DFT results

- ordered Mg₀.₅Zn₀.₅Se(112̄0) in P3m1, #156, 10.4 Å thick film: PBE0@PBE computed band gap 3.96 eV
- ordered AlSb₀.₇₅As₀.₂₅ in P4̄3m, #215: PBE0@PBE computed band gap 1.96 eV
- monoclinic lanthanum tantalate(0 0 1), 7.6 Å thick film: LDA computed band gap 4.01 eV
- CuPt-type In₀.₅Ga₀.₅P(112̄0), 4.0 Å thick film: HSE06@PBE computed band gap 2.53 eV [observed: bulk In0.5Ga0.5P (CuPt-ordered, R3m): band gap 1.85 eV (298 K, ordered alloy, smallest gap observed)]
- ordered Zn₀.₅Cd₀.₅O in P4̄m2, #115: HSE06 computed band gap 1.41 eV
- GaSc2AlO6 in R3: PBEsol computed band gap 4.76 eV
- gamma-copper(I) bromide(1 1 0) in F4̄3m, #216, 15.8 Å thick film: r²SCAN (remark: doubtful: the cells may differ in a second way, such as a distortion that only some of them made, so their differences needn't come from the stated change) computed band gap 1.22 eV [observed: bulk CuBr (F-43m): band gap 3.0 eV]
- SbCrO₃ in R32, #155: PBE computed band gap 0.25 eV